Within r²SCAN+rVV10, Mo2AgCu3Te8 (F222) is found to have an energy of mixing from Cu2MoTe4 and Ag2MoTe4 in the P-42m structure of 1.010 meV/atom. Within r²SCANh, CuAgMoTe4 (P222) (remark: doubtful: it includes the strain energy of another functional's geometry) is found to have an energy of mixing from Cu2MoTe4 and Ag2MoTe4 in the P-42m structure of -2.278 meV/atom. Within r²SCAN+rVV10, Mo2Ag3CuTe8 (F222) is found to have an energy of mixing from Cu2MoTe4 and Ag2MoTe4 in the P-42m structure of 0.015 meV/atom.